Calculated properties

NaInSe2(11-20) covered by CaO2(001) by r²SCAN+rVV10 => work per unit area to separate the interface into two free surfaces 0.386 J m-2, minimum distance across the interface d_min 2.34 Å, dipole-induced potential shift at the interface -0.110 eV
AlP(110) covered by SrNb2O6(010) by r²SCAN+rVV10 => work per unit area to separate the interface into two free surfaces 0.934 J m-2, minimum distance across the interface d_min 1.82 Å, dipole-induced potential shift at the interface -1.27 eV
I-42d CdSnAs2(110) on F-43m InP(110) by r²SCAN+rVV10 => work per unit area to separate the interface into two free surfaces 1.48 J m-2, minimum distance across the interface d_min 2.51 Å, dipole-induced potential shift at the interface -0.0509 eV
bilayer Ni2BiTe2 by r²SCAN+rVV10 (remark: this method failed a lab check: work of separation) => energy per unit area required to separate the layers 0.455 J m-2
AgAlSe2(110) covered by RuB2(110) by r²SCAN+rVV10 (remark: this method failed a lab check: work of separation) => work per unit area to separate the interface into two free surfaces 1.35 J m-2
SiC(110) [F-43m] covered by Ge2Sb2Te5(0001) by r²SCAN+rVV10 => work per unit area to separate the interface into two free surfaces 0.913 J m-2, minimum distance across the interface d_min 2.19 Å, dipole-induced potential shift at the interface -0.557 eV
La2TiO5(010) covered by YMg(110) by r²SCAN+rVV10 (remark: this method failed a lab check: work of separation) => work per unit area to separate the interface into two free surfaces 1.47 J m-2
Sb2S3(100) covered by Cu2ZnSnSe4(100) by r²SCAN+rVV10 => work per unit area to separate the interface into two free surfaces 0.495 J m-2, minimum distance across the interface d_min 2.22 Å, dipole-induced potential shift at the interface 0.227 eV
Fm-3m GeTe(111) on P63/mmc MoTe2(0001), fit 2 by r²SCAN+rVV10 => work per unit area to separate the interface into two free surfaces 0.323 J m-2, minimum distance across the interface d_min 3.19 Å, dipole-induced potential shift at the interface 0.124 eV
CaZn2As2(10-11) covered by monoclinic HfO2(10-1) by r²SCAN+rVV10 => work per unit area to separate the interface into two free surfaces 1.05 J m-2, minimum distance across the interface d_min 1.98 Å, dipole-induced potential shift at the interface -0.476 eV
BaO(100) covered by K2SiF6(110) by r²SCAN+rVV10 => work per unit area to separate the interface into two free surfaces 0.250 J m-2, minimum distance across the interface d_min 2.81 Å, dipole-induced potential shift at the interface 0.205 eV
Lu2O3(100) covered by Pd(100) by r²SCAN+rVV10 (remark: this method failed a lab check: work of separation) => work per unit area to separate the interface into two free surfaces 1.55 J m-2